Computed values

* Ti3Pt2PdZn2Al (Amm2), Mn substituting for Ti (site 1 of 2), 16.7% Mn: GGA-PBEsol density of states within about 0.4 eV of the Fermi level 0.658 states/eV per atom, spin polarisation near the Fermi level 6.39 %, net spin moment of the cell 2.217 μB, largest spin moment on one atom 3.194 μB
* B2 Mo₀.₅W₀.₅: WC density of states within about 0.4 eV of the Fermi level 0.553 states/eV per atom
* TiSi₂ (titanium disilicide) (#15), Ti-site Ta, site fraction 1/10: GGA-PBEsol density of states within about 0.4 eV of the Fermi level 0.306 states/eV per atom
* Ga₄InIrNd (#123): r²SCAN density of states within about 0.4 eV of the Fermi level 0.444 states/eV per atom, spin polarisation near the Fermi level 33.04 %, largest spin moment on one atom 2.808 μB
* VNbS₅ (#11): GGA-PBEsol density of states within about 0.4 eV of the Fermi level 0.404 states/eV per atom
* Heusler AlCo₂Nb, neutral Nb-on-Co antisite defect, 32-atom simulation cell: HSE density of states within about 0.4 eV of the Fermi level 0.214 states/eV per atom, net spin moment of the cell 12 μB, largest spin moment on one atom 1.430 μB
* Sc2TiZnN (P2/m), Ga substituting for Zn, 1 in 6: r²SCAN density of states within about 0.4 eV of the Fermi level 0.506 states/eV per atom
* AlCo₂Zr (#225): DFT-LDA density of states within about 0.4 eV of the Fermi level 0.719 states/eV per atom, spin polarisation near the Fermi level 13.42 %, largest spin moment on one atom 0.369 μB
* Pd₃Ti₂Te₈Se₂ (#156): HSE06+D3(BJ) density of states within about 0.4 eV of the Fermi level 0.452 states/eV per atom
* D019 Ir₃W, Ir-site Au, site fraction 1/18: r²SCAN density of states within about 0.4 eV of the Fermi level 0.581 states/eV per atom
* CuMgSb (#62), Cu-site Pd, site fraction 1/8: r²SCAN density of states within about 0.4 eV of the Fermi level 0.169 states/eV per atom
* B2 NiAl (Pm-3m): BEEF-vdW density of states within about 0.4 eV of the Fermi level 0.457 states/eV per atom
* IrTaSi (#62), Ta-site Pb, site fraction 1/8: r2SCAN+rVV10 density of states within about 0.4 eV of the Fermi level 0.348 states/eV per atom
* PtNbS₄ (#164), S-site Cl (next to 3 Nb), site fraction 1/16: r²SCAN density of states within about 0.4 eV of the Fermi level 0.306 states/eV per atom
* AgNi₄Zr (#216), Ag-site Au, site fraction 1/4: GGA-PBEsol density of states within about 0.4 eV of the Fermi level 0.759 states/eV per atom
* La₆As₂P₃S (#12), neutral As-on-P antisite defect (site 2 of 2), 36-atom simulation cell: GGA-PBEsol density of states within about 0.4 eV of the Fermi level 0.229 states/eV per atom